DFT results

According to r2SCAN molecular dynamics, one impact of a neutral 25 eV Xe atom on Si(100)-(2×1), with one F on each dimer atom (incident along the normal, on a line that passes 1.31 Å from Si 2.5 Å below the top and 0.63 Å from Si 3.9 Å below the top, slab at 0 K, depths below the host's highest atom, negative above it) (remark: one trajectory, not a mean) has an E_kin,proj(t = 67.5 fs) of 20.54 eV, an E_kin,proj(t = 79.6 fs) of 17.72 eV, an E_kin,proj(t = 96.1 fs) of 11.91 eV, an E_kin,proj(t = 135.1 fs) of 3.59 eV, an E_kin,proj(t = 297.1 fs) of 0.12 eV and an E_kin,proj(t = 507.1 fs) of 0.33 eV.
At the r2SCAN molecular dynamics level, one impact of a neutral 25 eV H atom on bare α-quartz SiO2(0001) with a siloxane-bridged termination (incident along the normal, aimed at a point 0.1 Å from the highest Si atom, on a line that passes 1.57 Å from O at the top and 1.51 Å from O 0.1 Å below the top, slab at 0 K, depths below the host's highest atom, negative above it) (remark: the pseudopotentials make the closest collision's repulsion too low; one trajectory, not a mean) shows an E_kin,proj(t = 5.8 fs) of 20.57 eV, an E_kin,proj(t = 6.8 fs) of 21.85 eV, an E_kin,proj(t = 7.7 fs) of 22.19 eV and an E_kin,proj(t = 8.7 fs) of 22.25 eV.
At the r2SCAN molecular dynamics level, one impact of a neutral 5 eV Cl atom on clean β-Si3N4 (0001) surface after reconstruction (incident along the normal, aimed at a point 0.1 Å from the highest Si atom, on a line that passes 0.10 Å from Si 0.6 Å below the top and 1.66 Å from N at the top, slab at 0 K, depths below the host's highest atom, negative above it) (remark: one trajectory, not a mean) shows an E_kin,proj(t = 119 fs) of 0.23 eV, an E_kin,proj(t = 161.2 fs) of 0.10 eV, an E_kin,proj(t = 203.3 fs) of 0.26 eV and an E_kin,proj(t = 245.4 fs) of 0.08 eV.
According to r2SCAN molecular dynamics, one impact of a neutral 50 eV Ar atom on hydroxylated monoclinic HfO2(-111), with 2.3 terminal OH, 2.3 bridging OH and 2.3 H2O per nm² (incident along the normal, aimed at a point 0.1 Å from the highest Hf atom, on a line that passes 1.78 Å from O 1.0 Å below the top and 0.10 Å from Hf 2.1 Å below the top, slab at 0 K, depths below the host's highest atom, negative above it) (remark: the pseudopotentials make the closest collision's repulsion too high; the total energy wasn't well conserved; one trajectory, not a mean) has an E_kin,proj(t = 0.8 fs) of 50.03 eV, an E_kin,proj(t = 5 fs) of 50.04 eV, an E_kin,proj(t = 9.2 fs) of 49.82 eV, an E_kin,proj(t = 13.4 fs) of 48.53 eV, an E_kin,proj(t = 17.6 fs) of 40.50 eV and an E_kin,proj(t = 23.1 fs) of 0.87 eV.
At the r2SCAN molecular dynamics level, one impact of a neutral 50 eV Ar atom on chlorine-terminated Si0.5Ge0.5 (100) in the 2×1 reconstruction with singly capped dimer atoms (incident at 55° from the normal, on a line that passes 1.64 Å from Cl 2.0 Å above the top and 1.44 Å from Cl 1.9 Å above the top, slab at 0 K, depths below the host's highest atom, negative above it) (remark: one trajectory, not a mean) shows an E_kin,proj(t = 0.8 fs) of 50.03 eV, an E_kin,proj(t = 5 fs) of 50.00 eV, an E_kin,proj(t = 9.2 fs) of 49.58 eV, an E_kin,proj(t = 13.4 fs) of 47.77 eV, an E_kin,proj(t = 17.8 fs) of 44.25 eV and an E_kin,proj(t = 22.3 fs) of 42.83 eV.